NaBiTi2O6 (R3), -1.2% biaxial strain in the (0001) plane by DFT (r2SCAN) -> average electron effective mass 1.40 m_e